Calculated properties

A Hf atom (bonded to 4 N, and to C of the surface) of intact adsorbed Hf(NMe2)4 on bare 4H-SiC(11-20) (coverage 0.93 per nm²) was studied in r2SCAN ΔSCF on r2SCAN+rVV10 geometries (remark: not checked against measurements; partly dissociated, with a bond stretched by over 18%; less sure for a transition metal in a compound), where its initial-state part of the Hf 4f7/2 shift (relative to Hf bonded to 4 N in gaseous Hf(NMe2)4) equals 3.82 eV.

Within r2SCAN on HSE06 geometries, the Li_i–Ba_Hf center in monoclinic hafnium oxide (charge 0, spin 1/2, about C1 symmetry, nucleus: Ba with 8 O at 2.37 to 3.21 Å, part of the defect, 4.41 Å from the atom with the most spin) (remark: this charge is never the stable one; the isotropic part lacks core polarization) is found to have an isotropic ¹³⁷Ba hyperfine coupling a of 53.2 MHz and an axial ¹³⁷Ba hyperfine coupling b (A∥ = a + 2b) of 18.9 MHz.

Within r2SCAN with HSE06 band edges, a Pt_Hf center in HfSiO4 (hafnium silicate) [I4_1/amd, #141] (remark: spin-orbit coupling matters here, and is left out; less sure for a partly filled d or f shell; an unsure finite-size correction; the host's gap may be too narrow) is found to have a transition level above valence band (-2/-4) of 5.52 eV and a transition level below conduction band (-2/-4) of 1.72 eV.

Within HSE06, a Cr_Ge center in rutile germanium dioxide [P4_2/mnm, #136] (lowest-energy configuration for each charge state) (remark: the supercell may bias an open shell's anisotropy; not checked against measurements) is found to have a change in formation energy at a hydrostatic volume change of -1.5% (charge 0) of 1 meV, a change in formation energy at a hydrostatic volume change of +1.5% (charge 0) of 0 meV, a change in formation energy at -2% biaxial strain in the (001) plane (charge 0) of -33 meV, a change in formation energy at +2% biaxial strain in the (001) plane (charge 0) of 44 meV, a change in formation energy at -1% strain under uniaxial stress along [100] (charge 0) of -5 meV and a change in formation energy at +1% strain under uniaxial stress along [100] (charge 0) of 5 meV.

a single Ga atom adsorbed on Si(111) with a monolayer of Cl (one atop each top-layer Si atom) was studied in transition-state theory on HSE06//r2SCAN+rVV10 with r2SCAN+rVV10's prefactor (remark: the same calculation in r2SCAN+rVV10 missed its lab check on barriers; the program warned about an electronic state; may depend on the cell and k-mesh), where its rate per path of hopping in the easiest direction (25 °C) equals 8.5e+09 s⁻¹, its rate per path of hopping in the easiest direction (100 °C) equals 2.5e+10 s⁻¹ and its rate per path of hopping in the easiest direction (250 °C) equals 8.4e+10 s⁻¹.

Within LAK with a full core hole on r2SCAN geometries, an O atom (neighbours Ga at 1.84 Å (which has 4 O), In at 2.18 Å (6 O), In at 2.20 Å (5 O); 2.19 Å from the defect) at an O vacancy (charge +2; the missing O was bonded to 2 In and 1 Ga; nearest metals In at 2.0 Å, In at 2.1 Å, Ga at 2.4 Å, In at 2.9 Å and Ga at 3.4 Å) in amorphous indium gallium oxide with an atomic In:Ga ratio of 2:1 (remark: such values missed their lab check; a learned potential made the glass; includes a lasting rearrangement of the glass) is found to have a shift of the onset of the O K-edge absorption (relative to the same atom without the defect) of 0.08 eV and a shift of the centroid of the O K-edge absorption (relative to the same atom without the defect) of -0.52 eV.

One He atom in amorphous Na2Si2O5 (at one cell's bottleneck, in a ring of 2 Na, 5 Si and 7 O atoms, centred 1.22 Å from the nearest atom of the undisturbed glass, closest contact He to O 2.36 Å) was studied in transition-state theory on r2SCAN+rVV10 (remark: not checked against measurements; a learned potential made the glass; bonds of the glass change; uncertain by an order of magnitude or more; a real film may be far more permeable), where its log10 of the permeability in mol/(m s Pa) (that cell's, dilute gas, 25 °C) equals -19.5, its log10 of the permeability in mol/(m s Pa) (that cell's, dilute gas, 200 °C) equals -17.1 and its log10 of the permeability in mol/(m s Pa) (that cell's, dilute gas, 400 °C) equals -16.0.

Within HSE06, an O vacancy near the amorphous SiO2/β-Ga2O3(-201) interface (0.4 Å into the amorphous SiO2 from interface 1, total charge +2, reaction: H in the O vacancy + H on a nearby anion → the vacancy + H2) (remark: one path at one site in one model; an end point may not be fully relaxed; more than one step, with one saddle converged; the reactants have a lower arrangement; not checked against measurements) is found to have a forward barrier of 0.55 eV.

the gas-phase ligand exchange Ir(Me-amd)(CO)2 + SiH2Cl2 → IrCl(CO)2 + SiH2ClN(C(CH3)(NCH3))(CH3) (Me-amd: N,N'-dimethylacetamidinate) was studied in ωB97X-D3(BJ), where its Ir-N distance (reacting bond in the first reactant) equals 2.08 Å, its Ir-N Mayer bond order (reacting bond in the first reactant) equals 1.02, its Hirshfeld charge on the Ir in the first reactant equals 0.06 e, its Si-Cl distance (reacting bond in the second reactant) equals 2.04 Å, its Si-Cl Mayer bond order (reacting bond in the second reactant) equals 1.18 and its Hirshfeld charge on the Si in the second reactant equals 0.35 e.

Within r2SCAN, a C_O center in HfZrO4 (HZO) [Pc, #7] (at an O site coordinated by 2 Hf and 2 Zr (mean distance 2.19 Å), magnetic moment 1 μB in charge state +3 and 0 μB in charge state +2) (remark: it has rearranged away from the named sites; the host also self-traps holes; such energies were too low in their lab check) is found to have a vertical emission energy if radiative (hole capture at charge +2) of 1.06 eV and a vertical photoionization energy (hole release from charge +3) of 3.19 eV.

The band of the antisymmetric N-H stretch of weakly hydrogen-bonded NH2 bonded to Hf and Si (one mode per cell) at the reacting site before the step N-Hf(NH2)(NMe2)2* + NH3 → N-Hf(NH2)2(NMe2)* + HNMe2 (earlier: Hf(NMe2)4 binds at N-H and loses NMe2 as HNMe2, then NH3 replaces the grafted group's NMe2 with NH2, releasing HNMe2) on β-Si3N4(0001) with 6.0 NH2 and 6.0 NH per nm² (1.5 nm² cell) was studied in r2SCAN+rVV10 (remark: such values missed their lab check in r2SCAN+rVV10; rough for a hydrogen-bonded group), where its anharmonic wavenumber (Morse estimate) equals 3378 cm-1.

Within rev-vdW-DF2, Mo(NH3)(PF3)3 on Mo/N-terminated β-Mo2N(001) (remark: this method missed its lab check; some starts fell apart, so it may be short-lived) is found to have a formation energy (against Mo(s), HF(g), PH3(g), NH3(g) and H2(g)) of -8.02 eV.

Within rev-vdW-DF2, the reaction Mo(CH2CHCH2)Cp(CO)2* → Mo(CH2CHCH2)(CO)2* + (Cp)* on Mo(110) precovered with 11.4 O per nm² (periodic surface cell of 1.75 square nanometres) (remark: this method missed its lab check on clean surfaces' barriers; the layer rearranges into a higher form than its reference, and a lower one may exist; the layer has a lower arrangement that the search missed; a lower path may have been missed; only an estimate, as no saddle converged; DFT didn't follow the whole path) is found to have an activation barrier from the adsorbed reactant of 3.32 eV.

Within r2SCAN, an O atom (neighbours In at 2.09 Å (which has 5 O), In at 2.16 Å (5 O), In at 2.23 Å (5 O), In at 2.25 Å (6 O); 2.48 Å from the defect) at an O vacancy holding one H (charge +1; as H on metal; the missing O was bonded to 3 In and 1 Zn; nearest metals Zn at 2.0 Å, In at 2.1 Å, In at 2.2 Å, In at 2.8 Å and In at 3.5 Å) in amorphous In-Zn oxide (In:Zn = 2:1) (remark: such values missed their lab check; a learned potential made the glass) is found to have a quadrupole coupling C_Q of ¹⁷O of -1.93 MHz and a field-gradient asymmetry η of 0.48.

Within r2SCAN, an O atom (bonded to 2 Ga and 1 Zn; 3.21 Å from the defect) at an O vacancy (charge 0; the missing O was bonded to 2 Ga and 1 Zn; nearest metals Ga at 1.4 Å, Ga at 1.6 Å, Zn at 2.4 Å, Ga at 3.1 Å and Ga at 3.3 Å) in amorphous gallium zinc oxide with an atomic Ga:Zn ratio of 2:1 (remark: such values missed their lab check; a learned potential made the glass) is found to have a quadrupole coupling C_Q of ¹⁷O of 4.08 MHz and a field-gradient asymmetry η of 0.80.

Within a mean-field microkinetic model on optB88-vdW//rev-vdW-DF2 (worse than guessing on published processes), thermal-mode ALD W on W(110) (precursor: WBr5, co-reactant: CH3CH(CH3)OH) (doses: 10 Pa for 2 s then 100 Pa for 10 s, with 5 s purges) (remark: this model missed its lab check; no growth of W; that may be false, as this functional puts deposition too far uphill; the outcome rests on a by-product's vapour pressure, which is very unsure) is found to have a net W growth per cycle (200 °C) of 0.00 atoms/nm².

Within B3LYP-D4/C-PCM with no outer waters, aqueous [GeF3]⁻ (trigonal pyramidal, singlet) is found to have a highest harmonic wavenumber of 506 cm-1.

Within r2SCAN, interstitial Ru in C [Fd-3m] (in the lowest form on its migration path) (remark: a rival form or path lies close; this method missed its lab check) is found to have a relaxation volume (charge 0) of 22.5 Å³.

Within HSE06+rVV10 on r2SCAN+rVV10 geometries, Cs adatom on freestanding 1H-MoS2 (monolayer) with a triple S-column vacancy around one ring (remark: not checked against measurements) is found to have a barrier to pass through the sheet from where it lands of 5.20 eV.

The Nb_Zr–F_O center in monoclinic zirconia [P2_1/c, #14] (charge 0, spin 1, on the O site with 3 Zr at a mean 2.09 Å, about C1 symmetry, nucleus: O with 3 Zr at 2.14 to 2.27 Å and 1 Nb at 2.28 Å, 2.28 Å from the atom with the most spin) was studied in PBEsol on HSE06 geometries, where its isotropic ¹⁷O hyperfine coupling a equals 0.92 MHz, its axial ¹⁷O hyperfine coupling b (A∥ = a + 2b) equals 1.36 MHz, its quadrupole coupling eQVzz/h of ¹⁷O equals -0.70 MHz and its net spin on the atom (in its Voronoi cell) equals 0.046 electrons.

Within r2SCAN, CoAl [Pm-3m] (in shear on (123) along [11-1], other stresses relaxed) (remark: run without spin, though a magnetic state lies lower at the highest stress) is found to have a true shear stress (at 1.4% shear strain) of 1.80 GPa, a true shear stress (at 3.5% shear strain) of 4.56 GPa, a true shear stress (at 7% shear strain) of 8.90 GPa, a true shear stress (at 10.5% shear strain) of 12.7 GPa, a true shear stress (at 14% shear strain) of 16.1 GPa and a true shear stress (at 17.5% shear strain) of 18.6 GPa.

Si3Ge (P-4m2) with Tl on 12.5% of the Ge sites (1.5×10²¹ cm⁻³) (ordered alloy, periodic array of neutral dopants, at the undoped r2SCAN lattice, no spin-orbit coupling) was studied in TASK on r2SCAN geometries (remark: the same calculation in HSE06 missed its lab check; the mass is rough, as the band is strongly mixed), where its optical effective mass of the holes equals 0.347 m_e and its unscreened plasma energy equals 2.45 eV.

A Pd_Al center in AlInP2 [P-4m2, #115] was studied in r2SCAN, where its Bader charge of the Pd atom (defect charge -2) equals -0.09 e.

Within HISS + one-dimensional multiphonon theory with HSE06 coupling, the Cu_i–B_Si center in alpha-quartz silica (M_tot = 1 μ_B at q = +1, M_tot = 0 μ_B at q = 0) (remark: from an extrapolated curve; depends on where the coupling is taken; such values missed their lab check badly, and real capture can be far faster) is found to have a direct multiphonon capture cross-section at 300 K (hole capture at charge 0) of 7.2e-22 cm².

Within PBEsol on r2SCAN geometries, Si on Rh's site in RhAl [Pm-3m] (rich limits set by the pure elements or spontaneous vacancies, ignoring other compounds) (remark: not checked against measurements) is found to have a solution energy (Rh-rich, Si from bulk Si) of 3.37 eV and a solution energy (Al-rich, Si from bulk Si) of 1.43 eV.

The Vac_Si–P_Ge center in zinc blende SiGe [F-43m, #216] (alloy with ordered site occupancy, spin-only moment 0 μ_B at charge state +1, 1 μ_B at charge state 0) was studied in HISS (remark: such values missed their lab check), where its relaxation energy (charge +1, from the geometry of charge 0) equals 0.17 eV, its Huang Rhys factor (charge +1, from the geometry of charge 0) equals 13, its effective phonon energy (charge +1, along the +1/0 configuration coordinate) equals 13 meV, its relaxation energy (charge 0, from the geometry of charge +1) equals 0.14 eV, its Huang Rhys factor (charge 0, from the geometry of charge +1) equals 10 and its effective phonon energy (charge 0, along the +1/0 configuration coordinate) equals 13 meV.

Within RPBE//r2SCAN+rVV10, the removal of one surface atom as Ru(g) on S/Ru(10-10) with 1.1 S atoms nm⁻² adsorbed on the originally clean surface (in-plane supercell area: 0.92 nm2) (remark: not checked against measurements; an upper bound; its electronic state is in doubt; r2SCAN+rVV10's magnetism here may be an artefact) is found to have a removal energy (at the easiest site found, with any ligands taken from the surface) of 6.92 eV.

Within PBEsol ΔSCF on r2SCAN+rVV10 geometries, a surface Ti atom (bonded to 5 N, and to Cl of the adsorbate; 0.1 Å below the adsorbate-free surface's top heavy atom; one of 2 alike) beside the adsorbed product of the step BCl3 → BCl2* + Cl* on bare TiN(100) (coverage 0.86 per nm²) (remark: its lab check passed, but had no case like this; its calibration, in a metal, may not carry over; the product may have lower forms) is found to have a core-level Ti 2p3/2 binding energy (from the Fermi level, calibrated to one measured line) of 454.80 eV.

Within rev-vdW-DF2, an ordered monolayer of the thiol C7H8S (R-SH → RS* + H*, R = benzyl, H* on a surface anion) on bare monoclinic WO3(001) (3.69 molecules per nm², 2 per cell) (remark: not checked against measurements; protons moved, so the layer isn't quite the equation's product) is found to have a reaction energy per molecule (from the uncoated surface and the gas, negative if favourable) of -1.36 eV and a reaction energy per area (from the uncoated surface and the gas, negative if favourable) of -5.0 eV/nm².

Within rev-vdW-DF2, the CHCHCCCHCHC/Ir(100) adsorption system (remark: this method missed its lab check) is found to have a formation energy (against CH4(g) and H2(g)) of 5.76 eV.

a shorted capacitor of polar (Pca21) ZrO2 (111) between Ru(0001) electrodes (6 cation planes thick, hcp Ru strained to fit the film, abrupt single-domain model, polarization counted from cubic fluorite, with 1/2 F added for each outermost cation at its top interface) was studied in LDA on r2SCAN+rVV10 geometries (remark: not checked against measurements), where its energy difference between the polarities (polarized up minus down) equals -0.37 J/m².

A Zn atom (bonded to 3 O and 1 H; to 4 O without the defect; 1.66 Å from the defect) at an O vacancy with one H 3.5 Å away (charge -1; as H on metal; the missing O was bonded to 1 In and 3 Zn; the metals nearest to the vacant site are In at 1.6 Å, In at 1.8 Å, Zn at 2.0 Å, Zn at 3.6 Å and In at 3.9 Å) in amorphous InGaZnO4 cooled from the melt at 270 K/ps was studied in HSE06 on r2SCAN geometries (remark: such values missed their lab check; a learned potential made the glass; metals trap two of the electrons, and in HSE06 such forms are almost never as stable as charge +1; includes a lasting rearrangement of the glass), where its quadrupole coupling C_Q of ⁶⁷Zn equals 21.4 MHz.